Computed values

| Crystal | Symmetry | Case | Theory | Distance from the Rh atom to its nearest neighbour, O (charge +3) [Å] | Displacement of the Rh atom from the lattice site (charge +3) [Å] | Distance from the Rh atom to its nearest neighbour, O (charge +2) [Å] | Displacement of the Rh atom from the lattice site (charge +2) [Å] | Distance from the Rh atom to its nearest neighbour, O (charge +1) [Å] | Displacement of the Rh atom from the lattice site (charge +1) [Å] |
|---|---|---|---|---|---|---|---|---|---|
| cubic SrTiO3 | Pm-3m | Rh on Ti's site | DD-RSH-CAM | 1.83 | 0.05 | 1.88 | 0.00 | 1.84 | 0.00 |